According to HSE06 ΔSCF, an O atom (bonded to 4 Hf at 2.06 to 2.26 Å; 2.6 Å from the defect's centre; 2.4 Å into the monoclinic HfO2 from the interface) at an O vacancy (charge -2; 3.5 Å into the monoclinic HfO2 from the interface) in a stack of interface model of monoclinic HfO₂(001) on a-SiO₂ (remark: atoms' shifts narrowly missed their lab check; one small model of the interface) has a ΔE_B(O 1s) relative to the average inside defect-free monoclinic HfO₂ of 0.11 eV.

According to LAK ΔSCF on r²SCAN geometries, a hydroxyl's O at interstitial H (charge +1) in amorphous gallium zinc oxide with an atomic Ga:Zn ratio of 1:1 (remark: a learned potential made the glass; without the cell's charged background, about 0.2 eV higher per unit of positive charge; some sites include a lasting rearrangement of the glass) has a ΔE_B(O 1s) relative to the O average in the defect-free film (mean of the 5 sites coordinated to 3 Zn) of 1.73 eV.

At the r²SCAN ΔSCF level, an O atom (neighbours Ga at 1.85 Å (which has 4 O), Zn at 1.92 Å (4 O), In at 2.06 Å (4 O); 3.04 Å from the defect) at an O vacancy holding one H (charge +1; as H on metal; the missing O was bonded to 1 In, 1 Ga and 1 Zn; nearest metals Zn at 2.0 Å, Ga at 2.0 Å, In at 2.9 Å, Ga at 3.1 Å and Ga at 3.2 Å) in amorphous mixed oxide of indium, gallium and zinc in the atomic proportions 1:2:1 (remark: not checked against measurements; a learned potential made the glass; without the cell's charged background, about 0.2 eV higher per unit of positive charge) shows an oxygen 1s core-level binding energy minus its mean value in the film without defects of 0.62 eV.

According to HSE06 ΔSCF on r²SCAN geometries, Mo on In's site next to interstitial O in bixbyite In2O3 (space group Ia-3) (charge +3, on the In site with 6 O at 2.13 to 2.23 Å, atom: O with 1 O at 1.46 Å, 1 Mo at 2.01 Å and 1 In at 2.23 Å, part of the defect) (remark: such values missed their lab check) has a binding-energy shift of the O 1s photoemission peak from its position in the defect-free material of 4.07 eV.

According to PBEsol ΔSCF on HSE06+D3(BJ) geometries, an O atom (bonded to 3 Hf at 2.02 to 2.07 Å; 5.0 Å from the defect's centre; 4.8 Å into the amorphous HfO2 from the other interface) at an O vacancy (charge 0; 4.2 Å into the amorphous HfO2 from the interface) in a stack of a-HfO₂ on monolayer MoS₂ (remark: atoms' shifts narrowly missed their lab check; one small model of the interface) has an O 1s chemical shift relative to the same atom in the absence of the defect of 0.02 eV, a contribution of initial-state effects to the oxygen 1s XPS shift compared with the same atom without the defect of 0.04 eV and a final-state (screening) contribution to the O 1s binding energy shift relative to the same atom in the defect-free structure of -0.02 eV.

According to r²SCAN ΔSCF, an O atom (neighbours Zn at 2.05 Å (which has 5 O), In at 2.13 Å (6 O), In at 2.15 Å (6 O), In at 2.17 Å (6 O)) in amorphous indium zinc oxide with an atomic In:Zn ratio of 2:1 (defect-free, quenched sample 3) (remark: not checked against measurements; a learned potential made the glass) has an oxygen 1s core-level binding energy minus its mean value in the film without defects of -0.03 eV.

According to HSE06 ΔSCF on r²SCAN geometries, the O atom (of those within 4 Å) whose 1s level changes most at interstitial H (charge -1) in amorphous InGaZnO4 of low density (5.53 g/cm³) (remark: not checked against measurements; a learned potential made the glass; without the cell's charged background, about 0.2 eV higher per unit of positive charge; some sites include a lasting rearrangement of the glass; most sites probably have a lower form) has a mean O 1s binding energy of 32 sites minus that of all O atoms in the defect-free film of -0.44 eV, a ΔBE(O 1s) relative to the O mean in the defect-free film (min of 32 sites) of -1.09 eV and a highest O 1s core-level shift among 32 sites, relative to the mean O 1s binding energy of the defect-free film of 0.16 eV.

According to r²SCAN ΔSCF on r²SCAN+rVV10 geometries, an O atom (in C6H15O3Si; bonded to C and Si, and to Hf of the surface; O-C 1.45 Å, O-Si 1.63 Å, O-surface Hf 2.68 Å) of reacted Si(OEt)4 (split into C6H15O3Si (on Hf and O) and C2H5O (on Hf)) on clean monoclinic HfO₂(001) slab (coverage 0.95 per nm²) (remark: not checked against measurements; the surface is metastable, as it has a lower form; other products may be lower) has an O 1s binding energy shift vs. O bound to C and Si in gaseous Si(OEt)4 of 1.21 eV, an initial-state part of the O 1s shift (relative to O bonded to C and Si in gaseous Si(OEt)4) of 2.48 eV and a final-state (screening) part of the O 1s shift (relative to O bonded to C and Si in gaseous Si(OEt)4) of -1.27 eV.

According to r²SCAN ΔSCF, an O atom (neighbours In at 2.14 Å (which has 6 O), In at 2.16 Å (6 O), In at 2.17 Å (5 O), In at 2.21 Å (5 O); 3.04 Å from the defect) at an O vacancy (charge 0; the missing O was bonded to 3 In; nearest metals In at 2.3 Å, In at 2.3 Å, In at 2.4 Å, In at 2.8 Å and In at 3.2 Å) in amorphous indium zinc oxide with an atomic In:Zn ratio of 5:1 (remark: not checked against measurements; a learned potential made the glass) has an oxygen 1s core-level binding energy minus its mean value in the film without defects of 0.19 eV.

According to PBEsol ΔSCF on r²SCAN+rVV10 geometries, an O atom (bonded to O) of intact adsorbed O2 on clean W(110) surface (coverage 0.88 per nm²) (remark: not checked against measurements; at best metastable, as a reacted form is lower) has an O 1s BE shift from O with 2 bonded H neighbors in H₂O vapor (WF of the adsorbate-free surface added) of -4.53 eV.

At the HSE06 ΔSCF on r²SCAN+rVV10 geometries level, an O atom (in C5HF6O2, which has no bond to the surface; bonded to C; accepting 2 H bonds from O; one of 2 alike) of reacted hexafluoroacetylacetone (enol) (split into C5HF6O2 (with no bond to the surface) and H (on O)) on GaN(0001) with its top Ga layer fully capped by OH and H₂O in a 3:1 ratio (coverage 0.95 per nm²) (remark: not checked against measurements; the slab has an unscreened polarization field; the surface is metastable, as it has a lower form; other products may be lower) shows a core-level O 1s binding-energy shift relative to O bonded to C in gaseous Hhfac of -2.52 eV.

According to PBEsol ΔSCF on r²SCAN geometries, an O atom (bonded to 3 Zr at 2.10 to 2.26 Å and 1 Y at 2.25 Å; bonded to the added Y; 4.5 Å into the monoclinic ZrO2(010) from the electrode's outer plane) at Y on Zr's site (2.9 Å into the monoclinic ZrO2(010) from the electrode's outer plane) in a stack of stack of ZrO₂ (monoclinic, (010) orientation) between TiN(001) electrodes with its oxygen content raised by 5.5 atoms/nm² (remark: atoms' shifts narrowly missed their lab check; one small model of the interface; the shift's zero is unsure by a few tenths of an eV) has an O 1s XPS chemical shift relative to the average binding energy 3–5.5 Å from the metal electrode in defect-free monoclinic ZrO₂(010) of 0.20 eV, an O 1s core-level shift in the initial-state approximation, referenced to the average over sites 3–5.5 Å from the metal in defect-free m-ZrO₂(010) of 0.08 eV and a final-state relaxation contribution to the O 1s binding energy shift relative to the average for atoms 3 to 5.5 Å from the metal in pristine monoclinic ZrO₂(010) of 0.12 eV.

At the HSE06 ΔSCF on r²SCAN geometries level, a hydroxyl's O at interstitial H (charge -1; with two electrons trapped on metals) in amorphous In-Ga-Zn oxide (In:Ga:Zn = 1:3:2) (remark: a learned potential made the glass; without the cell's charged background, about 0.2 eV higher per unit of positive charge; some sites may ionize in a larger cell; some sites include a lasting rearrangement of the glass; most sites are probably less stable than at charge +1) shows a mean O 1s binding energy of 33 sites minus that of all O atoms in the defect-free film of 0.86 eV, a ΔBE(O 1s) relative to the O mean in the defect-free film (min of 33 sites) of -0.25 eV, a highest O 1s core-level shift among 33 sites, relative to the mean O 1s binding energy of the defect-free film of 1.94 eV, an O 1s core-level binding energy shift relative to the O average in the defect-free film, averaged over the 8 sites bonded to 1 Ga and 1 Zn of 1.01 eV, a ΔE_B(O 1s) relative to the O average in the defect-free film (mean of the 7 sites coordinated to 1 In, 1 Ga and 1 Zn) of 0.75 eV and an O 1s core-level binding energy shift relative to the O average in the defect-free film, averaged over the 4 sites bonded to 1 In and 1 Zn of 0.36 eV.

At the HSE06 ΔSCF on r²SCAN geometries level, an O atom (neighbours Zn at 1.82 Å (which has 3 O), Ga at 1.87 Å (4 O), Zn at 1.97 Å (4 O); 3.85 Å from the defect) at an O vacancy with one H 2.1 Å away (charge +1; as H on metal; the missing O was bonded to 3 Ga; the metals nearest to the vacant site are Ga at 1.9 Å, Ga at 2.2 Å, Ga at 2.4 Å, Zn at 2.6 Å and Zn at 2.7 Å) in amorphous gallium zinc oxide with an atomic Ga:Zn ratio of 1:2 (remark: not checked against measurements; a learned potential made the glass; without the cell's charged background, about 0.2 eV higher per unit of positive charge) shows an oxygen 1s core-level binding energy minus its mean value in the film without defects of 0.39 eV.

At the HSE06 ΔSCF on r²SCAN geometries level, the (Oᵢ + Ge(La)) complex in A-type lanthana (charge -1, on the O site with 4 La at 2.37 to 2.45 Å, atom: O with 1 Ge at 1.80 Å and 3 La at 2.55 to 2.67 Å, 1.8 Å from the defect) (remark: such values missed their lab check) shows an O 1s binding energy shift with respect to the corresponding site in the pristine bulk of 0.93 eV and an O 1s core-level binding energy shift relative to the average over O sites in the perfect crystal of 1.06 eV.

At the r²SCAN ΔSCF level, an O atom (neighbours Ga at 1.89 Å (which has 5 O), Ga at 1.91 Å (4 O), In at 2.20 Å (5 O); 2.2 Å from the defect) at an O vacancy holding one H (charge +1; as H on metal; the missing O was bonded to 3 Ga; nearest metals Ga at 1.9 Å, Ga at 2.1 Å, Ga at 2.4 Å, Ga at 3.4 Å and Ga at 3.6 Å) in amorphous indium gallium oxide with an atomic In:Ga ratio of 1:5 (remark: not checked against measurements; a learned potential made the glass; includes a lasting rearrangement of the glass; without the cell's charged background, about 0.2 eV higher per unit of positive charge) shows an oxygen 1s core-level binding energy minus its mean value in the film without defects of 0.19 eV.